Simulation summary

r²SCAN+rVV10 on rescaled rev-vdW-DF2 geometries predicts that subsurface interstitial F under the Si-terminated PtSi(011) surface (axes b < a < c, 1.3 F atoms/nm², most stable site up to 2.37 Å deep) (remark: the same calculation in rev-vdW-DF2 missed its lab check on pure metals) has a formation energy of absorbed fluorine from HF(g) with ½ H2(g) as byproduct (negative means exothermic) of 1.25 eV and an energy relative to the adsorbed state F* of 3.29 eV.
RPBE on rescaled rev-vdW-DF2 geometries gives Si/Ti-terminated C54-TiSi2(131) slab with N in a subsurface interstitial position (a < b < c setting, N coverage 1.4 nm⁻², lowest-energy site ≤ 2.15 Å deep) (remark: the same calculation in rev-vdW-DF2 missed its lab check on pure metals) an E_abs = E(host + N) − E(host) − [E(NH3, gas) − 3/2 E(H2, gas)] of 1.11 eV and an energy relative to the adsorbed state N* of 1.50 eV.